First-principles data

HSE06 ΔSCF on r2SCAN+rVV10 geometries predicts that a surface Hf atom (bonded to 5 O, and to Cl of the adsorbate; 0.8 Å below the adsorbate-free surface's top heavy atom; Hf-O 1.93 to 2.33 Å, Hf-adsorbate Cl 2.77 Å; one of 2 alike) beside reacted BCl3 (split into BCl2 (on Hf and O) and Cl (on Hf)) on clean monoclinic HfO₂(001) surface (adsorbed at an areal density of 0.95/nm²) (remark: its lab check passed, but had no case like this; the surface is metastable, as it has a lower form; other products may be lower; less sure for a transition metal in a compound) has a ΔE_B(Hf 4f7/2) relative to the substrate line of 0.30 eV.